Calculated properties

At the r2SCAN+U level, CaCuF4 (I4/mcm) shows a magnetic moment of 0.00 μB/atom.
At the r2SCAN+rVV10 level, aluminium orthophosphate (I-4) shows a density of 1.85 g/cm³, an energy above competing phases of 40 meV/atom and a cohesive energy of 5.96 eV/atom. As measured, AlPO4 (berlinite, P3121) has a density of 2.618 g/cm³ (calculated from X-ray cell).